DFT results

* clean Mo(110) surface, Mo(C6H6)2 adsorbed on a full inhibitor layer of bis(dimethylamino)dimethylsilane (bound by SiMe2(NMe2)2 → SiC6H17N2* + ½ H2; 2.0 per nm²), cell footprint 1.54 nm²: r2SCAN+rVV10 (remark: not checked against measurements; a structure isn't fully relaxed) molecular adsorption energy (negative if bound) -0.69 eV
* an O vacancy with added NH near the interface of amorphous Al2O3 on amorphous InGaZnO4, 0.2 Å into the amorphous InGaZnO4 from interface 1: HISS (remark: one site in one model; the passivant doesn't stay bonded at the defect; includes a wider rearrangement of the stack; an unsure charge correction; the same calculation in HSE06 missed its lab check) transition level above valence band of amorphous InGaZnO4 (+4/+3) 1.81 eV, transition level above valence band of amorphous InGaZnO4 (+3/0) 2.38 eV
* non-polar orthorhombic (Pbcn) HfO2 with Si on 6.25% of the cation sites, with the dopants filling adjacent cation planes in turn, normal to the polar phase's c axis, stress-free, Hf30Si2O64 cell: HSE06 on r2SCAN+rVV10 geometries (remark: not checked against measurements) calculated band gap (counting any defect levels) 6.0 eV
* the reactant complex of the gas-phase ligand exchange SiH3N(CH3)2 + AlCl3 → SiH2ClN(CH3)2 + AlHCl2, singlet: r2SCAN-D4//ωB97X-D3(BJ) (remark: not checked against measurements) enthalpy at 298 K relative to the separated reactants -152.7 kJ/mol